Computed values

Pt(MeCp)Me3 adsorbed on Si(111), with one H on each top Si atom, molecular adsorption, coverage 0.87 nm⁻² by r2SCAN+rVV10 => minimum non-bonding separation of adsorbate Pt from surface H 3.23 Å